DFT (PBEsol) predicts that SrAs2O6 (P-31m) has a formation enthalpy of -1.9 eV atom⁻¹.